When a (101)-oriented intermetallic YV2Al4 surface (I4/mmm, no. 139) (12.3 Å film) is calculated with PBEsol, the average DOS within approximately ±0.2 eV of the Fermi level is 0.871 states/eV per atom.
When Mo substituting for Fe in MnFe3Si4 (R3) (1 in 12) is calculated with HSE06, the average DOS within approximately ±0.4 eV of the Fermi level is 0.261 states/eV per atom, the electron spin polarization in an energy window around EF is -20.26 %, the total magnetization of the cell is 28.43 Bohr magnetons and the highest spin magnetic moment among all atomic sites is 2.918 Bohr magnetons.
We ran PBEsol on Ag2HgSnS3Te (Cm) and found that its atomic volume is 26 Å^3/atom.
When Ge substituting for N in Ba4N2FBr (R-3m) (1 in 8) is calculated with r²SCAN, the length of lattice vector a is 4.143 Å, the unit-cell edge length c is 43.75 Å, the mean distance between the dopant and its 6 nearest neighbours is 3.078 Å and the relative change in volume per atom is 4.166 %.
When TiRh2Ni (P4/mmm) is calculated with PBEsol, the average DOS within approximately ±0.4 eV of the Fermi level is 0.913 states/eV per atom.
We ran HSE06 on Cl at the S position (ClS) in silver cadmium thallium sulfide (AgCd2TlS4) (I-42m, no. 121) (1 in 16) (remark: doubtful: a missing or small moment may come from starting with too little spin, or none) and found that its computed largest energy gap near the Fermi level is 0.762 eV and its computed HOMO-LUMO energy gap ΔEHL is 0.000 eV.
We ran HSE06 on N at the O position (NO) in Bi2YbO4I (P4/mmm, no. 123) (1 in 16) and found that its substitution energy E_sub is 5.1 eV.
When Sb at the Sn position (SbSn) in potassium tantalum tin oxide (K2TaSnO6) (Fm-3m, no. 225) (1 in 4) is calculated with vdW-DF-cx (remark: doubtful: it includes the strain energy of another functional's geometry), the substitution energy E_sub is -0.3 eV.